Computed values

At the GLLB-SC level, Cd3S2Se in P-4m2 shows an effective mass of electrons of 0.14 m_0.

According to r2SCAN, UAl2 in Fd-3m has a density of states N(E) averaged over approximately E_F ± 0.2 eV of 1.422 states/eV per atom, a spin polarisation near the Fermi level of 58.61 % and a maximum atom-resolved spin moment of 2.422 μB.